{"compound": "amorphous Ga-Zn oxide (Ga:Zn = 2:1)", "system": "Ga atom (neighbours O at 1.80, 1.84, 1.85 and 1.89 Å; nearest metal Ga at 2.95 Å; 4.45 Å from the defect) at an O vacancy (charge +1; the missing O was bonded to 2 Ga and 1 Zn; nearest metals Ga at 1.6 Å, Zn at 1.8 Å, Ga at 3.1 Å, Zn at 3.3 Å and Ga at 3.5 Å)", "method": "LAK on r2SCAN geometries", "remark": "not checked against measurements; a learned potential made the glass; the isotropic part lacks core polarization; this form is never the stable one in HSE06", "A_iso(⁶⁹Ga) [MHz]": 79.8, "⁶⁹Ga principal hyperfine coupling (smallest in magnitude) [MHz]": 76.2, "principal ⁶⁹Ga hyperfine coupling constant of intermediate magnitude [MHz]": 76.3, "principal value of A(⁶⁹Ga) with the largest magnitude [MHz]": 86.9}
{"compound": "a-GaZnO (Ga:Zn = 5:1)", "system": "Ga atom (neighbours O at 1.85, 1.85, 1.86 and 1.87 Å; nearest metal Ga at 3.06 Å; 4.67 Å from the defect) at an O vacancy with one H 2.3 Å away (charge 0; as H on metal; the missing O was bonded to 3 Ga; the metals nearest to the vacant site are Ga at 1.8 Å, Ga at 2.0 Å, Ga at 2.2 Å, Ga at 3.1 Å and Zn at 3.4 Å)", "method": "r2SCAN", "remark": "not checked against measurements; a learned potential made the glass; this method's Ga and In couplings were 30 to 70% too small in two measured radicals; the isotropic part lacks core polarization; this form is never the stable one in HSE06", "A_iso(⁶⁹Ga) [MHz]": 58.3, "⁶⁹Ga principal hyperfine coupling (smallest in magnitude) [MHz]": 55.9, "principal ⁶⁹Ga hyperfine coupling constant of intermediate magnitude [MHz]": 56.4, "principal value of A(⁶⁹Ga) with the largest magnitude [MHz]": 62.8}